Within rev-vdW-DF2, Al(CH3CH(CH2)CH3)3* on Al/Ir-terminated IrAl(110) (remark: this method missed its lab check on binding energies) is found to have a Gibbs adsorption energy within the harmonic approximation at 200 °C and 10 Pa of -0.38 eV, a Gibbs adsorption energy within the harmonic approximation at 300 °C and 10 Pa of -0.07 eV and a Gibbs adsorption energy within the harmonic approximation at 400 °C and 10 Pa of 0.25 eV.
Within optB88-vdW//rev-vdW-DF2, Mo(CH2CHCHCH2)3/Mo(110) (remark: the same calculation in rev-vdW-DF2 missed its lab check on binding energies; some starts fell apart, so it may be short-lived) is found to have a Gibbs adsorption energy within the harmonic approximation at 200 °C and 10 Pa of -4.65 eV, a Gibbs adsorption energy within the harmonic approximation at 300 °C and 10 Pa of -4.35 eV and a Gibbs adsorption energy within the harmonic approximation at 400 °C and 10 Pa of -4.05 eV.
Within optB88-vdW//rev-vdW-DF2, MeCpH adsorbed on Rh(111) (MeCpH: 1-methylcyclopentadiene) (remark: the same calculation in rev-vdW-DF2 missed its lab check on binding energies) is found to have a Gibbs adsorption energy within the harmonic approximation at 200 °C and 10 Pa of -0.89 eV, a Gibbs adsorption energy within the harmonic approximation at 300 °C and 10 Pa of -0.60 eV and a Gibbs adsorption energy within the harmonic approximation at 400 °C and 10 Pa of -0.31 eV.
Within optB88-vdW//rev-vdW-DF2, SiBr3CH3 on the Si-terminated C49-TiSi2(021) surface (a < c < b) (remark: the same calculation in rev-vdW-DF2 missed its lab check on binding energies) is found to have a Gibbs adsorption energy within the harmonic approximation at 200 °C and 10 Pa of 0.73 eV, a Gibbs adsorption energy within the harmonic approximation at 300 °C and 10 Pa of 0.99 eV and a Gibbs adsorption energy within the harmonic approximation at 400 °C and 10 Pa of 1.24 eV.